Simulation summary

formula & space group & system & functional & phonon frequency at which cumulative κ$_{lat}$ reaches 50% of the total [cm^-1] & phonon frequency at which cumulative κ$_{lat}$ reaches 90% of the total [cm^-1] \\
\hline
ordered AgIn$_{0.5}$Ga$_{0.5}$Te$_{2}$ & I$\bar{4}$2m & T = 300 K & r2SCAN+rVV10 & 24 & 71 \\
Ce3CuGeS7 & P63 & 300 K & r2SCAN & 36 & 72 \\
double perovskite OsLa$_{2}$NaO$_{6}$ & - & T = 300 K & r2SCAN & 47 & 115 \\
potassium lithium titanium arsenide K$_{2}$LiTiAs$_{2}$ & Ibam & T = 600 K & r2SCAN+rVV10 & 55 & 123 \\